Computed values

Q: What does GGA-PBEsol give for Ca_{i} in hexagonal lanthana (P-3m1) (in the lowest form on its migration path) (remark: not checked against measurements)?
A: The charge-state +2 relaxation volume, Fermi level pinned to the valence band edge is 13.4 Å3 and the relaxation volume ΔV_rel of the +2 charge state, Fermi energy at the conduction band edge is 14.1 Å3.

Q: What does DD-PBE0 on HSE06 geometries give for Mg on Al's site next to Si on Al's site in wurtzite AlN (P63mc) (charge +1, spin 1/2, about C1 symmetry, nucleus: Al with 4 N at 1.86 to 1.91 Å, 1.91 Å from the atom with the most spin)?
A: The ²⁷Al nuclear quadrupole coupling constant (NQCC) is 5.67 MHz and the integrated spin magnetization in the atom's Voronoi volume is -0.004 electrons.

Q: What does TASK give for a Ge dangling bond (backed by two Ge and one Si) with B in place of the Ge near the interface of SiO2 on relaxed Si0.25Ge0.75(001) (0.5 Å into the Si0.25Ge0.75 from interface 2) (remark: one site in one model; one charge is only metastable; the same calculation in HSE06 missed its lab check)?
A: The thermodynamic charge transition level ε(+2/+1) referenced to the Si0.25Ge0.75 valence band maximum is -0.54 eV, the thermodynamic charge transition level ε(+2/0) referenced to the Si0.25Ge0.75 valence band maximum is -1.71 eV and the thermodynamic charge transition level ε(+1/0) referenced to the Si0.25Ge0.75 valence band maximum is -2.87 eV.

Q: What does HSE give for a Si_{N}-B_{Si} pair in β-silicon nitride (on the N site with 3 Si neighbours at a mean 1.73 Å, net spin 1 μB at charge +1 and 0 μB at charge 0) (remark: the same atoms are lower as another defect; such values missed their lab check)?
A: The lattice relaxation energy in charge state +1, starting from the relaxed structure of charge state 0 is 0.93 eV, the HR factor, q = +1, starting at the q = 0 geometry is 12, the effective vibrational energy ħΩ of the charge +1 state along the +1/0 configuration coordinate is 69 meV, the lattice relaxation energy in charge state 0, starting from the relaxed structure of charge state +1 is 1.06 eV, the HR factor, q = 0, starting at the q = +1 geometry is 12 and the effective vibrational energy ħΩ of the charge 0 state along the +1/0 configuration coordinate is 84 meV.